According to rev-vdW-DF2, SiH3Cl adsorbate on the Si-terminated (111) surface of CoSi2 precovered with 4.0 C₅H₅ per nm² (surface cell area 1.49 nm²) (remark: the layer has a lower arrangement that the search missed) has a d_max(Si-H) within the adsorbate of 1.49 angstrom and an adsorbate Si–Cl bond length of 2.08 angstrom. At the rev-vdW-DF2 level, SiH4 on ruthenium(10-15) with a Me-amd precoverage of 2.4 per nm² (1.69 nm² cell, Me-amd: N,N'-dimethylacetamidinate) (remark: an adsorbed state may be short-lived; only a state on top of the layer, and a chemisorbed one may have been missed; it may split as it lands) shows a d_max(Si-H) within the adsorbate of 1.50 angstrom.